DFT results

| compound | space group | system | method | remark | result |
|---|---|---|---|---|---|
| Ge at an W site in a-W50Si20N30 | - | arithmetic mean over sites | DFT-r2SCAN | a learned potential made the glass | net atomic charge of Ge from Bader analysis 0.35 e; V_Bader(Ge) 14.4 Å³; atomic magnetic moment of Ge 0 μB; distance between Ge and the closest atom 2.07 Å |
| TiSi | Pnma | Ge at the Si position | DFT-r2SCAN | - | q_Bader(Ge) -1.30 e; Ge magnetic moment 0 μB; Ω_rel 2.3 Å³; shortest germanium-silicon distance 2.45 Å; shortest germanium-titanium distance 2.56 Å |
| m-ZrO2 | - | defect pair of Ge at the Zr position and Mg at the Zr position, charge -2, atom: Ge with 6 O at 1.83 to 2.18 Å, part of the defect | DFT-r2SCAN | - | net Bader charge on Ge in the ground state 2.47 e |
| Ge | - | defect pair of a substitutional N atom and a substitutional Sb atom, using measured cell parameters, net charge 0 | DFT-r2SCAN | - | Ge Bader charge averaged over 3 atoms located 2.5 Å from the center of the defect 0.50 e; Ge Bader charge averaged over 3 atoms located 3.6 Å from the center of the defect -0.03 e; Ge Bader charge averaged over 6 atoms located 3.9 Å from the center of the defect -0.01 e; Ge Bader charge averaged over 3 atoms located 4.6 Å from the center of the defect -0.01 e |